DFT results

Crystal, Space group, Theory, Remark, NiSi2–RuSi2 mixing energy (Fm-3m endmembers as reference) [meV per atom]
NiRuSi4, P4/mmm, r²SCAN, doubtful: the cell and its end members may not have kept one structure, -62.95
NiRu3Si8 (nickel ruthenium silicide), Pm-3m, PBE, doubtful: the cell and its end members may not have kept one structure, -40.41